Simulation summary

1. RuCuAl$_4$ [R-3m, #166], neutral Cu antisite on the Ru site, supercell size: 24 atoms, reference: pure elements: PBEsol defect formation energy 0.31 eV
2. CuAu [C2/m, #12]: PBE length of lattice vector a 4.932 Å, unit-cell parameter b 8.247 Å, c 4.914 Å, crystal density 14.08 g/cm3, avg. NN distance r$_{NN}$ 2.684 Å, lattice parameter β (conventional cell) 112.7 deg [measured: CuAu (tetra-auricupride, P4/mmm): density 15.03 g/cm³]
3. HfZr$_2$GeO$_8$ [Pm, #6]: PBEsol0 calculated largest eigenvalue gap in the neighborhood of the Fermi level 6.239 eV, calculated energy separation between the highest filled and lowest empty states 6.239 eV
4. HfTa$_2$C$_3$(10-10) [P-3m1, #164], slab thickness = 11.0 Å: PBE density of states within about 0.2 eV of the Fermi energy 0.290 states/eV per atom
5. NaLiV$_2$O$_6$(0 0 1) [C2/c, #15], slab thickness = 10.7 Å: PET-OMat-S (machine-learned potential) surface energy per unit area 0.37 J/m^2
6. HfTa$_3$Se$_5$O$_3$ [Pmm2, #25]: LDA (remark: doubtful: it includes the strain energy of another functional's geometry) mixing energy relative to HfTa$_3$O$_8$ and HfTa$_3$Se$_8$ in the Pmmm structure 94.72 meV atom⁻¹
7. CdZn$_3$Se$_2$STe [Cmm2, #35]: PBE directionally averaged hole effective mass (harmonic mean) 0.208 mₑ, mixing energy relative to CdZn$_3$Se$_3$Te and CdZn$_3$S$_3$Te in the Pmm2 structure 2.301 meV atom⁻¹
8. HfZrS$_2$Te$_2$ [P3m1, #156]: PBE+D3(BJ) length of lattice vector a 3.759 Å, c 12.44 Å
9. Zr4Nb2SiCN4 [Cm]: PBEsol density of states within about 0.4 eV of the Fermi energy 0.454 states/eV per atom
10. Y$_2$Sc$_2$InN$_5$(1 0 0) [C2/m, #12], slab thickness = 9.6 Å: HSE06 ionization potential (IP) 3.14 eV
11. ordered Sc$_{0.5}$Al$_{0.5}$N [C2/m, #12]: HSE06 calculated VBM–CBM gap 1.95 eV
12. WTiTe2Se2, sheet: PBE (remark: doubtful) WF 5.02 eV
13. Co$_3$Cu$_2$(0 0 1) [Immm, #71], slab thickness = 19.0 Å: r2SCAN density of states within about 0.2 eV of the Fermi energy 0.806 states/eV per atom, spin polarisation in the vicinity of the Fermi level -65.41 %, largest local magnetic moment (spin contribution) 1.905 Bohr magnetons
14. NbMoAl$_{10}$ [R-3, #148], neutral Mo antisite on the Nb site, supercell size: 48 atoms, reference: pure elements: PBE defect formation energy 0.07 eV
15. MnFeNi$_6$ [P4/mmm, #123]: LDA total magnetic moment per atom 1.23 μB/atom
16. Ru3Sb [Pm-3m], (111) surface, 9.0 Å film: r2SCAN (remark: doubtful: it includes the strain energy of another functional's geometry) surface energy per unit area 1.17 J/m^2